* HfO4Zr in P2_1, no. 4, platinum in an interstitial position, ordered structure, atoms exchanged with the bulk elements: DFT-HSE06 (remark: a lower state may be missing; the guest may have taken a host atom's site; a hybrid suits this metal reservoir poorly; not checked against measurements) formation energy with Fermi level at valence band top (charge -2) 14.12 eV, formation energy with Fermi level at valence band top (charge -4) 24.23 eV
* extra Ag atom in amorphous SiO2 with one OH group per six Si, charge state q = 0, lowest-energy site per supercell, averaged over supercells: DD-PBE0 on r²SCAN geometries (remark: not checked against measurements; the glass is a bond-switching model; the glass settled further in some cells) solution energy (against a free Ag atom) 0.15 eV
* gaseous MoF4(OH), name: tetrafluoro(hydroxo)molybdenum: G0W0@ωB97X-D3(BJ)//ωB97X-D3(BJ) (remark: not checked against measurements) binding energy of occupied level 13 (counted from the highest, with levels of like energy grouped) 17.7 eV, binding energy of occupied level 14 (counted from the highest, with levels of like energy grouped) 18.3 eV, binding energy of occupied level 15 (counted from the highest, with levels of like energy grouped) 18.9 eV, binding energy of occupied level 16 (counted from the highest, with levels of like energy grouped) 32.3 eV, binding energy of occupied level 17 (counted from the highest, with levels of like energy grouped) 35.6 eV, binding energy of occupied level 18 (counted from the highest, with levels of like energy grouped) 36.6 eV
* splitting of surface-bound WO2Cl2 into adsorbed WO2Cl and one chlorine adatom on the silicon-terminated (112) face of tetragonal WSi2 precovered with 18.5 tungsten atoms per square nanometer, cell cross-section 1.24 nm^2: r²SCAN+rVV10//rev-vdW-DF2 (remark: the same calculation in rev-vdW-DF2 missed its lab check on clean surfaces' barriers; the surface itself rearranges; the layer is metastable; the clean surface's value is doubtful) energy of the transition state less that on the clean surface, both relative to the gas -5.59 eV
* an O vacancy near the interface of amorphous HfO2 on amorphous SiO2, 2.7 Å into the amorphous HfO2 from interface 1: DFT-HSE06 (remark: one site in one model; this method missed its lab check) transition level above valence band of amorphous HfO2 (+1/0) 4.37 eV
* cubic BN, boron vacancy complexed with carbon on the boron site, charge +1, spin 3/2, about Cs symmetry, nucleus: N with 3 B at 1.52 to 1.53 Å, 2.81 Å from the atom with the most spin, mean of 2 alike: PBEsol on HSE06 geometries isotropic ¹⁴N hyperfine coupling a 11.8 MHz, axial ¹⁴N hyperfine coupling b (A∥ = a + 2b) 9.60 MHz, quadrupole coupling eQVzz/h of ¹⁴N 1.66 MHz, net spin on the atom (in its Voronoi cell) 0.560 electrons
* amorphous In-Ga oxide (In:Ga = 1:5), 108 O atoms, defect-free, quenched sample 4: DFT-r2SCAN (remark: not checked against measurements; a learned potential made the glass) standard deviation over atoms of the initial-state O 1s shift 0.41 eV, lowest initial-state O 1s binding-energy shift (relative to their mean) -1.02 eV, highest initial-state O 1s binding-energy shift (relative to their mean) 1.01 eV
* amorphous In-Ga-Zn-O (In:Ga:Zn = 3:2:1), O atom (bonded to 2 In and 1 Ga; 2.84 Å from the defect) at an O vacancy holding two H (charge +2; as one H on metal and a hydroxyl; the missing O was bonded to 2 In and 2 Ga; nearest metals Ga at 1.7 Å, In at 2.3 Å, In at 2.4 Å, Ga at 2.6 Å and In at 3.5 Å): HSE06 on r²SCAN geometries (remark: such values missed their lab check; a learned potential made the glass) quadrupole coupling C_Q of ¹⁷O 5.98 MHz
* Si2Ti in Fddd, no. 70, random distribution of Zr on the Ti sublattice, 24.8 defects per 100 lattice sites, i.e. 74% of the Ti sublattice: DFT-PBEsol typical distance from Ti to the nearest Ti 3.32 Å, typical distance from Ti to the nearest Zr 3.29 Å, typical distance from Ti to the nearest Si 2.59 Å, typical distance from Zr to the nearest Zr 3.29 Å, typical distance from Zr to the nearest Si 2.66 Å, typical distance from Si to the nearest Si 2.56 Å
* ZnTe (F-43m) with P replacing 3.12% of the Te atoms (5.6×10²⁰ cm⁻³), periodically arranged neutral impurities, cell dimensions from r2SCAN+rVV10 for the undoped crystal, no spin-orbit interaction: LAK on r²SCAN geometries (remark: not checked against measurements) number of free holes per dopant 1
* SiO2 (amorphous, surface OH: 4.1 nm⁻²), band of the rock of CH3 bonded to Si (mixed with the antisymmetric Si-C stretch of CH3 bonded to Si; the 3rd highest in wavenumber of 3 such; one mode per cell) at the reacting site after the step O-H* + SiMe3(NMe2) → O-SiMe2(NMe2)* + CH4, supercell cross-section 1.5 nm²: r²SCAN+rVV10 (remark: one small patch, and a learned potential made the glass; noisy force constants; the product may have lower forms) share of the named motion in the band 53 %
* 4H-CSi, phosphorus on the silicon site complexed with carbon on the silicon site, polytype 4H, defect charge -1, Si position with 4-fold C coordination at 1.88-1.89 Å: DFT-r2SCAN Bader charge of C (one atom 3.6 Å from the defect's centre) -2.51 e, Bader charge of Si (mean over 2 atoms 3.7 Å from the defect's centre) 2.73 e, Bader charge of C (one atom 4.2 Å from the defect's centre) -2.77 e, Bader charge of Si (one atom 4.2 Å from the defect's centre) 2.73 e, Bader charge of C (one atom 4.7 Å from the defect's centre) -2.77 e